Computed values

[r²SCAN] Ce₃Y₄O₁₂ (space group P1̄, No. 2): net spin moment = 0.0 μB per atom